Calculated properties

| formula | system | method | remark | largest displacement of a host atom [Å] | strain energy of the host lattice [eV] |
|---|---|---|---|---|---|
| subsurface interstitial C under the N-terminated ε-TaN(10$\bar{1}$1) surface | 1.2 C atoms/nm², most stable site 2.15 to 4.3 Å deep | rev-vdW-DF2 | metastable, as a structure with a displaced host atom lies lower | 0.27 | 0.93 |